Computed values

* Zr2TiS3Se3 (Cm), sheet, 1 layer: rVV10 electron affinity 5.55 eV
* Au-Al compound AuAl (#62): rVV10 volume 18.1 Å³ per atom